Computed values

Gd2NiO6Pt(11-3) surface in P21/c, no. 14 / RPBE / adsorption energy of atomic oxygen at the GGA-RPBE level: 1.692 eV
MgSi in P21/m, no. 11 / r²SCAN / mean E_vac for a set of vacancies: 0.90 eV
Co3Ge5Sc2 in Cmc21, no. 36 / PBEsol / V/N: 14.5 Å³ per atom
CuTiO3 (copper(II) titanate) in P21/c, no. 14 / r²SCAN / calculated min. direct gap: 1.40 eV
MnNi7 in P4/mmm, no. 123, elements: metals / r²SCAN / energy cost of the most favourable interchange of two atoms of different species: 0.03 eV
ordered MgTe0.25Se0.75 in R3m, no. 160 / HSE06 / net magnetic moment μ: 0.00 μ_B/atom
Cu2S3SiTeZn in P1, no. 1 / r2SCAN+rVV10 / compression modulus: 79 GPa
B2S6Sr3 in C2/c, no. 15 / r2SCAN, averaged at 300 K, over all directions / mean hole effective mass m_h*: 1.40 m₀
Cr8NiO48Sc7Te8 in P-1, no. 2 / r2SCAN+U (remark: the magnetic order is undecided) / net magnetic moment μ: 0.12 μ_B/atom
Ti4GaN2 in P63/mmc, (0001) surface / r²SCAN / surface energy: 2.42 J/m²
Cu2GeSe4Sr in Ama2, no. 40 / r2SCAN+rVV10 / ρ_calc: 5.34 g cm⁻³ / decomposition energy ΔE_d (compound minus competing phases): 14 meV/atom / cohesive energy: 3.93 eV atom⁻¹ [experiment: density 5.279 g/cm³ (orthorhombic, single crystal, from X-ray cell)]
Cu2Ga3Nd3 in Cmcm, no. 63 / r²SCAN / shear modulus: 33 GPa / Young's modulus E: 85 GPa
O12Ra3Ta4 in Im-3m, no. 229 / r²SCAN / V/N: 14.3 Å³ per atom
Ge2O6Si in C2/c, no. 15 / r²SCAN / compression modulus: 31 GPa
Nb5S4 in I4/m / r2SCAN+rVV10 / shear modulus: 66 GPa / Young's modulus E: 173 GPa
CdHo2Sb4 in P-4m2, no. 115 / r2SCAN+rVV10 / energy cost of the most favourable interchange of two atoms of different species: 1.04 eV